First-principles data

## disilicon dinitride oxide (Si₂N₂O) in #36, Zn substituting for Si, spin-polarized, total moment 2 μB at charge state 0 and 1 μB at charge state -1, not the lowest-energy structure but a metastable one at charge state -1
r²SCAN results
remark: from an extrapolated curve; such values missed their lab check
lattice relaxation energy in charge state 0, starting from the relaxed structure of charge state -1: 0.53 eV
S (q = 0, from the q = -1 geometry): 8.7

## β-silicon nitride, silicon–nitrogen divacancy, on N bonded to 3 Si at 1.73 Å on average, magnetization 0 μB per cell at charge -1 and 1 μB per cell at charge -2, not the lowest-energy form at charge -1
HISS results
remark: one charge is never the lowest (negative U); such values missed their lab check
FWHM at 0 K of the luminescence from electron capture by a centre of charge -1: 0.65 eV
emission linewidth at 0 K for hole capture by the -2 charge state: 0.61 eV

## one Na atom on a free-standing 1H-WSe₂ sheet with an O impurity on one Se site of the upper surface
r²SCAN+rVV10 results
remark: not checked against measurements
energy barrier for penetration through the sheet from above, measured from the landing site: 5.77 eV
penetration barrier from below, relative to the landing site: 5.27 eV

## iridium (Ir) in #225, P randomly substituted for Ir, 2.9 for every 100 atomic sites of the perfect crystal
r²SCAN on PBEsol geometries results
approximate relative contribution of iridium to the PDOS at E_F: 99 %
approximate relative contribution of phosphorus to the PDOS at E_F: 1 %